Compound; Symmetry; Method; Result
uranium rhenium boride UReB4; Pbam; r2SCAN; "shear modulus 216 GPa; Young's modulus 504 GPa; Poisson ratio 0.17; density 12.5 g/cm³; hydrostatic bulk modulus 252 GPa; universal anisotropy index 0.10"
Sc2AsS; P63/mmc; r2SCAN; "electrons per atom (filled shells, Sc 3d) 1.9; band centre from the Fermi level (filled shells, Sc 3d) -3.16 eV; electrons per atom (filled shells, As 4s) 1.6; band centre from the Fermi level (filled shells, As 4s) -11.56 eV; electrons per atom (filled shells, As 4p) 4.1; band centre from the Fermi level (filled shells, As 4p) -3.39 eV"